{"formula": "PbMgPuO₆", "sg": "P3̄1c, no. 163", "xc": "r2SCAN meta-GGA", "per-atom electron population of the occupied Pb(6s) states": 1.4, "lead 6s band centre (filled states only, Fermi level at zero) [eV]": -6.43, "per-atom electron population of the occupied Pb(6p) states": 0.8, "lead 6p band centre (filled states only, Fermi level at zero) [eV]": -4.51, "per-atom electron population of the occupied Pu(6d) states": 1.6, "plutonium 6d band centre (filled states only, Fermi level at zero) [eV]": -4.59}
{"formula": "Y₂ScNiCu₂Al₃", "sg": "Amm2, no. 38", "xc": "r2SCAN meta-GGA", "volume [Å^3/atom]": 17.9}